Computed values

| Compound | Space group | Functional | Result |
|---|---|---|---|
| Y6In5Sn | Immm | r²SCAN | mean Bader charge (Y) 1.40 e; mean Bader charge (In) -1.35 e; mean Bader charge (Sn) -1.68 e |
| CoIn$_2$La$_5$ | Pbam | r²SCAN | mean Bader charge (La) 1.04 e; mean Bader charge (Co) -1.79 e; mean Bader charge (In) -1.70 e |